Simulation summary

Task: estimate the PET-MAD, on structures that it relaxed and DFT didn't result for the (110) surface of MnFe3Al4 (I4/mmm) (remark: on the MnFeAl2 side of (110), C next to Al and Mn, H to Fe and Mn).
Answer: E_ads(dissociated CH₄, adjacent fragments, MLIP//MLIP) -0.30 eV

Q: What does PET-MAD, on structures that it relaxed and DFT didn't give for the (100) surface plane of Cr₄GaS₈ (#216) (remark: on (100), nearest to S)?
A: The E_ads(dissociated CH₄, adjacent fragments, MLIP//MLIP) is 1.30 eV.

Q: What does PET-MAD, on structures that it relaxed and DFT didn't give for the (102) surface plane of Al₂CoMn (#123) (remark: on (102), C next to Al and Mn, H to Mn)?
A: The E_ads(dissociated CH₄, adjacent fragments, MLIP//MLIP) is -0.73 eV.